[LDA] NaGe3 (Pm-3m) (remark: doubtful): average Fermi velocity = 7.330 10⁵ m/s